{"formula": "InAl5As6", "sg": "P-4m2", "case": "C_As defect (site 2 of 3), 1-in-12 replacement", "xc": "r2SCAN", "calculated HOMO-LUMO gap [eV]": 0.000}
{"formula": "(10-10) Y3Pd2Sn3 surface", "sg": "P-62m", "case": "19.6 Å thin film", "xc": "PBEsol", "work function Φ [eV]": 3.59}
{"formula": "Rh4Bi3PS4", "sg": "R3", "xc": "PBEsol", "strong-absorption edge at α = 10 × 10⁴ cm⁻¹ [eV]": 0.973, "reflectivity at 589 nm [%]": 50.72, "n at 589 nm": 4.127, "k at 589 nm": 2.686, "n at 193 nm": 1.563, "k at 193 nm": 1.749}
{"formula": "A15 Nb3Ir", "case": "Re_Ir defect, 1-in-8 replacement", "xc": "PBEsol", "electronic density of states near the Fermi level (within about 0.4 eV) [states/eV per atom]": 0.745}
{"formula": "RbCaCl3", "sg": "R3c", "case": "neutral V_Ca defect, 40 atoms per supercell, pure elements as reference", "xc": "r2SCAN", "energy of formation [eV]": 10.68}
{"formula": "Mg6RhIn2", "sg": "P31m", "case": "neutral Rh-on-In antisite, 54-atom cell", "xc": "rev-vdW-DF2", "electronic density of states near the Fermi level (within about 0.4 eV) [states/eV per atom]": 0.383}
{"formula": "Sr3ScTi2O9", "sg": "P-3m1", "case": "neutral Sr vacancy (site 1 of 2), 30-atom cell", "xc": "r2SCAN", "electronic density of states near the Fermi level (within about 0.4 eV) [states/eV per atom]": 0.589}
{"formula": "CaTi2O4", "sg": "Cmcm", "case": "Ta_Ti defect, 1-in-12 replacement", "xc": "vdW-DF3-opt1", "remark": "doubtful: it includes the strain energy of another functional's geometry", "substitution energy [eV]": 2.18}
{"formula": "Ga2TeS", "case": "neutral V_Ga defect (next to 1 Ga and 3 S) in a sheet, 48 atoms per supercell, pure elements as reference", "xc": "PBEsol", "remark": "doubtful", "energy of formation [eV]": 2.50}
{"formula": "Zn2CdHgSe4", "sg": "I-42m", "xc": "Stillinger-Weber (force field)", "average volume per atom [Å³/atom]": 25.2}
{"formula": "VNbO4", "sg": "Cmm2", "xc": "r2SCAN", "average volume per atom [Å³/atom]": 11.1}
{"formula": "(1 0 0) V5Ru2 surface", "sg": "C2/m", "case": "13.9 Å thin film", "xc": "PBEsol", "electronic density of states near the Fermi level (within about 0.2 eV) [states/eV per atom]": 0.929}
{"formula": "(10-10) Sr2Ag3In6 surface", "sg": "P-62m", "case": "7.3 Å thin film", "xc": "HSE06", "calculated band gap [eV]": 0.00}
{"formula": "AgGa4Al3", "sg": "P-1", "case": "neutral V_Ga defect (12-fold site), 32 atoms per supercell, pure elements as reference", "xc": "MS1", "remark": "doubtful: it includes the strain energy of another functional's geometry", "energy of formation [eV]": 0.28}
{"formula": "Pt3S2Te4", "case": "sheet", "xc": "HSE06", "E_vac − E_CBM [eV]": 4.16}
{"formula": "Zr2Ti2Te3Se4S", "sg": "Pm", "xc": "OFR2", "electronic density of states near the Fermi level (within about 0.4 eV) [states/eV per atom]": 0.335}
{"formula": "AlB2P2As", "sg": "C2", "xc": "r2SCAN", "E_form [eV/atom]": -0.27}
{"formula": "SnSi3", "sg": "P3m1", "case": "neutral V_Si defect (site 6 of 6), supercell of 32 atoms", "xc": "r2SCAN", "mean radial shift ⟨Δr⟩ of the defect's first neighbours (negative if inward) [Å]": -0.252, "maximum atomic displacement in the host lattice [Å]": 0.376}
{"formula": "MgSc5Se6", "sg": "C2/m", "case": "neutral Se interstitial, 36-atom cell, from the pure elements", "xc": "r2SCAN", "energy of formation [eV]": 2.13}
{"formula": "PtAl2In2Ga", "sg": "P-4m2", "xc": "r2SCAN", "electronic density of states near the Fermi level (within about 0.4 eV) [states/eV per atom]": 0.283, "Hill shear modulus [GPa]": 28.35, "polycrystalline Young's modulus (Hill) [GPa]": 76.40, "formation energy referenced to the P4/mmm phases of PtAl4Ga and PtIn4Ga [meV/atom]": 73.81, "isotropic Poisson ratio (VRH)": 0.347, "vL (polycrystal) [km/s]": 4.034}
{"formula": "SnSi3O8", "sg": "C2", "case": "neutral V_Si defect (site 1 of 2), 24 atoms per supercell, pure elements as reference", "xc": "SevenNet-0+D3(BJ) (machine-learned potential)", "energy of formation [eV]": 15.59}
{"formula": "UFe4Al8", "sg": "C2/m", "case": "neutral H interstitial, 26-atom cell", "xc": "LDA", "electronic density of states near the Fermi level (within about 0.4 eV) [states/eV per atom]": 1.019, "spin polarisation in the vicinity of the Fermi level [%]": 20.86, "net spin magnetization integrated over the cell [Bohr magnetons]": 11.56}
{"formula": "Pd5Cu2Sb", "sg": "Fmmm", "case": "Ni_Cu defect, 1-in-8 replacement", "xc": "PBEsol", "substitution energy [eV]": 0.62}
{"formula": "AgSn2Se3", "sg": "Immm", "xc": "r2SCAN-L", "remark": "doubtful: it includes the strain energy of another functional's geometry", "E_form [eV/atom]": -0.34}
{"formula": "Ca2Mg3ZnIn", "sg": "P-1", "xc": "HSE06", "calculated band gap [eV]": 0.00}
{"formula": "(1 0 0) Rh3In surface", "sg": "Pmmn", "case": "9.0 Å thin film", "xc": "optB88-vdW", "electronic density of states near the Fermi level (within about 0.2 eV) [states/eV per atom]": 1.349}
{"formula": "LaMn7O12", "sg": "Im-3", "case": "Sn substituting for Mn (4-fold site), 1 in 14", "xc": "r2SCAN", "remark": "doubtful", "substitution energy [eV]": 2.04}
{"formula": "BaSe2O5", "sg": "C2/c", "case": "neutral V_O defect (site 3 of 3), 32 atoms per supercell, pure elements as reference", "xc": "r2SCAN+D4", "remark": "doubtful: it includes the strain energy of another functional's geometry", "energy of formation [eV]": 2.58}
{"formula": "6H-BaRuO3", "sg": "P6_3/mmc", "case": "Rb_Ba defect (site 1 of 2), 1-in-6 replacement", "xc": "r2SCAN", "substitution energy [eV]": 3.36}
{"formula": "Hf2NiAsP", "sg": "P6_3/mmc", "case": "Ag_Ni defect, 1-in-6 replacement", "xc": "r2SCAN", "remark": "doubtful", "substitution energy [eV]": 3.16}
{"formula": "(1 1 0) MgSc2Zn surface", "sg": "P4mm", "case": "4.4 Å thin film", "xc": "r2SCAN", "average nearest-neighbour interatomic distance [Å]": 2.805, "extent of the slab's atomic coordinates along the surface normal [Å]": 2.291, "shortest interatomic distance d_min [Å]": 2.727}
{"formula": "Ca2FeO3Br", "sg": "P4/nmm", "xc": "rVV10", "remark": "not the ground state", "electronic density of states near the Fermi level (within about 0.4 eV) [states/eV per atom]": 0.407, "largest local spin magnetic moment μ_spin [Bohr magnetons]": 3.301}